{"compound": "decomposition of surface-bound CHCHCHCHCCHC to surface-bound CCHCHCHCCHC and hydrogen adatom on Ru(10-11)", "method": "harmonic transition-state theory on RPBE//rev-vdW-DF2", "decadic logarithm of the forward rate coefficient in s⁻¹ at 200 °C": 11.8, "decadic logarithm of the forward rate coefficient in s⁻¹ at 300 °C": 12.1, "decadic logarithm of the forward rate coefficient in s⁻¹ at 400 °C": 12.3, "log10 of the site-normalized backward rate constant in s⁻¹ at unit coverages, 300 °C": 5.3}
{"compound": "surface reaction C5H5* → cyclo[CCHCHCHCH]* + H* over Mo(110)", "method": "harmonic transition-state theory on rev-vdW-DF2", "remark": "this method missed its lab check on barriers", "decadic logarithm of the forward rate coefficient in s⁻¹ at 200 °C": 6.2, "decadic logarithm of the forward rate coefficient in s⁻¹ at 300 °C": 7.3, "decadic logarithm of the forward rate coefficient in s⁻¹ at 400 °C": 8.2, "log10 of the site-normalized backward rate constant in s⁻¹ at unit coverages, 300 °C": 3.9}